Computed values

binary-encounter-Bethe (BEB) theory on G0W0 levels//ωB97X-D3(BJ) predicts that gaseous Cu(OAc)2 (name: bis(acetato)copper) (remark: not checked against measurements) has an electron-impact ionisation rate coefficient for Maxwellian electrons at kT = 2 eV of 2e-16 m³/s, an electron-impact ionisation rate coefficient for Maxwellian electrons at kT = 3 eV of 2.1e-15 m³/s, an electron-impact ionisation rate coefficient for Maxwellian electrons at kT = 5 eV of 1.6e-14 m³/s and an electron-impact ionisation rate coefficient for Maxwellian electrons at kT = 10 eV of 1e-13 m³/s.

r²SCAN gives Zn diffusing interstitially in zirconium disilicide (No. 63) (lattice parameters ordered b > a > c) a Bader charge on Zn in the most stable configuration of -0.40 e, a m_Zn, lowest-energy state of 0 μB, a relaxation volume in the lowest-energy state of 15.4 Å3, a closest Zn-Si contact in the lowest-energy structure of 2.31 Å and a closest Zn-Zr contact in the lowest-energy structure of 2.90 Å.

r²SCAN predicts that an O atom (bonded to 3 Zn; to 1 Ga and 3 Zn without the defect; 2.12 Å from the defect) at interstitial H (charge -1; as a hydroxyl; nearest metals Ga at 2.4 Å, Zn at 2.4 Å, Zn at 2.8 Å, Zn at 3.0 Å and Zn at 3.1 Å) in amorphous Ga-Zn oxide (Ga:Zn = 1:5) (remark: not checked against measurements; a learned potential made the glass; metals trap two of the electrons, and in HSE06 such forms are almost never as stable as charge +1; includes a lasting rearrangement of the glass; without the cell's charged background, about 0.2 eV higher per unit of positive charge; with the core hole its sign may differ) has an initial-state contribution to the O 1s binding energy shift from the average over O atoms in the defect-free film of -0.74 eV and an initial-state contribution to the O 1s binding energy shift, referenced to the same atom with no defect present of -1.11 eV.

CCSD(T)//ωB97X-D3(BJ) gives the gas-phase dissociative electron attachment e⁻ + LaCl2(NEt2) → LaCl2 + NEt2⁻ (remark: not checked against measurements) a thermochemical threshold at 0 K of 3.11 eV.

HSE06 on r2SCAN geometries gives an O atom (bonded to 3 In and 1 Ga; 3.39 Å from the defect) at an O vacancy (charge +2; the missing O was bonded to 4 In; nearest metals In at 2.1 Å, In at 2.2 Å, In at 2.4 Å, In at 2.7 Å and In at 3.2 Å) in non-crystalline In-Ga oxide of metal composition In:Ga = 2:1 (remark: such values missed their lab check; a learned potential made the glass) an oxygen-17 quadrupolar coupling C_Q of 1.11 MHz.

HSE06-D3(BJ) on r2SCAN+rVV10 geometries predicts that a stack of two α-In2Se3-type In2S3 quintuple layers in the AbBcA BaCcB configuration with their tetrahedrally coordinated sides at the outer surfaces (in-plane lattice strained -2% along both axes, site letters run upward, cations lowercase and anions uppercase) (remark: not checked against measurements; a layer's own planes slip at some shifts, so it may keep its form only by symmetry) has an electrostatic potential of the top vacuum region relative to the bottom one of -3.4 mV.

PBEsol on r2SCAN geometries gives Ta-site Be in amorphous Ru37Ta37N26 (site-averaged) (remark: not checked against measurements; a learned potential made the glass; some hops differ from the host atom's; only 1 site gave a value; sites were chosen for an easy hop of the host's atom) a ΔQ relative to Ta self-diffusion (ΔE_m − E_b, vacancy mechanism, E_b > 0 for attraction) of -2.19 eV.

r²SCAN predicts that Mo migration by the interstitial mechanism in zinc-blende GaAs (F-43m) (path: the lowest for long-range travel, charge +2) (remark: a change of spin could lower the barrier; this method missed its lab check) has a volume of migration, defined as +∂E_m/∂p of 15.2 Å3, a rate of change of the diffusion barrier with equibiaxial tensile strain in the (001) plane, lowest value over orientations of -89 meV/%, a highest slope of migration energy vs. tensile biaxial strain in the (001) plane among hop orientations of -58 meV/%, a smallest signed change in migration barrier per unit tensile strain over all orientations, uniaxial stress along [110] of -51 meV/% and an upper limit over orientations of the slope of hopping barrier versus tensile strain, uniaxial loading along [110] of -13 meV/%.

ωB97M-V/C-PCM//B3LYP-D4 predicts that the aqueous cleavage of the Si-O bond of Si(OH)F2-OH by HF2⁻ (3 further explicit waters, etchant at 1 mol/L, associative path) (remark: this method missed its lab check) has a G_rel of the reactant complex (RC) at 25 °C, with the infinitely separated reactants set to zero of -1.6 kJ/mol, a G(first intermediate, adduct) − G(separated reactants) at 25 °C of -7.7 kJ/mol, a TS2 free energy vs. free reactants (2 H transfers, 25 °C) of 20.0 kJ/mol and a Gibbs energy of the third reaction intermediate (adduct) minus the summed Gibbs energies of the individual reactants at 25 °C of 11.1 kJ/mol.

ωB97M-V//r2SCAN+rVV10 predicts that the reaction Zn(C2H5)2(g) → ZnC2H5* + C2H5* (dissociative adsorption; ZnC2H5 goes to the As atom and C2H5 to the In atom) at two bonded surface atoms (bare In and bare As) on unpassivated clean InAs(110) surface (1.57 nm² simulation cell) (remark: r2SCAN+rVV10 missed its lab check on barriers) has an activation energy from the adsorbed state of 0.39 eV, an E_TS − E(separated reactants) of -0.63 eV, a reverse activation energy of 0.65 eV and a ΔE‡_overall, largest rise from any state to a subsequent one of 0.39 eV.

r2SCAN ΔSCF on r2SCAN+rVV10 geometries gives a C atom (in C3H9Si; bonded to 3 H and Si; one of 3 alike) of the adsorbed product of the step O-H* + SiMe3(NMe2) → O-SiMe3* + HNMe2 on surface-hydroxylated bixbyite-structured In2O3(111) bearing 3.4 bridge-bonded OH per nm² (adsorbate coverage of 0.56 per nm²) (remark: not checked against measurements; the product may have lower forms) an initial-state shift ΔE_init(C 1s) relative to C bonded to 3 H and Si in a free Me3SiNMe2 molecule of -0.02 eV.

LC-ωPBE-D3(BJ)/SMD//B3LYP-D4 gives the Sn–N bond-breaking reaction of SnF3-NHSn(OH)3 (a cluster representing an oxidized tin nitride surface) with F⁻ in water (microsolvated by 3 extra waters, 1 mol/L etchant, metal binds the entering ligand first) (remark: this method missed its lab check; includes the metal's uptake of water; the metal may hold too few waters; forms with a further bridge, which can be much lower, were left out) a G_rel of the reactant complex (RC) at 25 °C, with the infinitely separated reactants set to zero of -157.6 kJ/mol, a ΔG_TS1 relative to the sum of the isolated reactants (Sn–F bond making, T = 25 °C) of -119.4 kJ/mol, a Gibbs energy with respect to the infinitely separated reactants of the intermediate with the bond intact and a new group other than water coordinated to the metal at 25 °C of -199.6 kJ/mol, a ΔG‡_TS2 vs. infinitely separated reactants, Sn-O formation with Sn-N scission, 25 °C of -85.3 kJ/mol and a product-complex free energy at 25 °C, referenced to the free reactants of -197.1 kJ/mol.

r²SCAN predicts that Cl substitution for Al at the coincidence-lattice interface between IrAl(110) and O-terminated α-quartz SiO2(0001) (one solute per 1.27 nm² of interface, lattice-matched at 10:6 surface cells with a 0° twist, mismatch strain of 1.4% and -0.6% taken up by SiO2) (remark: not checked against measurements; an idealized interface, with no sites tried inside the SiO2; the partner has distorted; the host has moments that may be an artifact; the solute relaxes over 1 Å off that site) has an energy of the solute at its most stable segregation site minus that on a substitutional site in bulk IrAl of -3.90 eV.

PBE0-D3(BJ)//ωB97X-D3(BJ) gives the gas-phase conversion of AlH(CH3O)(CH3) to AlH(CH3O)2 via protonolysis by CH3OH with release of CH4 (remark: the same calculation in ωB97M-V missed its lab check on activation energies) a ΔH‡ (298 K, singlet path, vs. separated reactants) of -21.1 kJ/mol.

HSE06 gives Rh incorporated on the Mo sublattice in alpha-molybdenum(IV) telluride a ZPL energy for hole capture by the -1 charge state of 0.71 eV.

r²SCAN gives O diffusion along the coincident-site Ir(111)/Al2O3(0001) heterointerface (Al-terminated α-Al2O3) (3:1 coincidence cell, rotation angle 30°, Al2O3 strained by -1.1% and -1.1%) (remark: this method missed its lab check; an idealized interface; the cell's two interfaces act on each other across the thin layer) a [-101] diffusion activation energy, migration plus any defect formation of 1.06 eV, a [1-21] diffusion activation energy, migration plus any defect formation of 1.06 eV, a minimum activation energy over directions, referenced to bulk diffusion of -1.81 eV and an activation energy in the easiest direction minus the bulk value, plus the segregation energy of -3.56 eV.